LaBN2 (110) (P21) by r2SCAN+rVV10 => surface formation energy 1.3 J/m²
TaTl3S2 (0001) (P-6m2) by r2SCAN+rVV10 => surface formation energy 0.4 J/m²
YScO4 (001) (Cm) by r2SCAN (remark: may be polar) => surface formation energy 1.5 J/m²
CuAlSi2As4 (I-4), (103) surface by r2SCAN (remark: may be polar) => surface formation energy 0.9 J/m²
Li3MgGeP3 (Cc), (22-1) surface by r2SCAN (remark: may be polar) => surface formation energy 0.7 J/m²
AlGaTc2GeSi (102) (P4mm) by r2SCAN (remark: may be polar) => surface formation energy 2.2 J/m²
Os3PaB (10-12) (P-6m2) by r2SCAN+rVV10 => surface formation energy 2.5 J/m²
Mg23Sr6Li (331) (Fm-3m) by r2SCAN => surface formation energy 0.7 J/m²
ScBaSb2 (110) (P21/c) by r2SCAN+rVV10 => surface formation energy 0.7 J/m²
chalcopyrite GaLiTe2 (211) by r2SCAN+rVV10 => surface formation energy 0.5 J/m²
ZnCaNI (101) (Pbca) by r2SCAN+rVV10 => surface formation energy 0.6 J/m²
AgSi2P3 (13-3) (Cc) by r2SCAN+rVV10 => surface formation energy 0.9 J/m²
Y6SbS6 (12-32) (R-3) by r2SCAN => surface formation energy 0.6 J/m²
Li8Sb (10-12) (P-3m1) by r2SCAN => surface formation energy 0.5 J/m²
Cu3Si2 (10-11) (R-3m) by r2SCAN => surface formation energy 1.0 J/m²
Cr3Si4 (001) (I4/mmm), no spin by r2SCAN => surface formation energy 2.5 J/m²
CdSbAs (100) (Pna21) by r2SCAN => surface formation energy 0.3 J/m²
beta-Mg3As2 (P-3m1), (0001) surface by r2SCAN+rVV10 => surface formation energy 0.8 J/m²
Ta2Sc5B12 (001) (P2/m) by r2SCAN => surface formation energy 1.2 J/m²
Be2AcSmO5 (021) (C2) by r2SCAN => surface formation energy 1.2 J/m²
Ru3Ti3AsP2 (110) (Pnma) by r2SCAN+rVV10 => surface formation energy 2.3 J/m²
AgP3 (101) (I-42d) by r2SCAN => surface formation energy 0.5 J/m²
RuAsP (Pmn21), (110) surface by r2SCAN => surface formation energy 1.5 J/m²
V3N (061) (Cmc21) by r2SCAN => surface formation energy 2.4 J/m²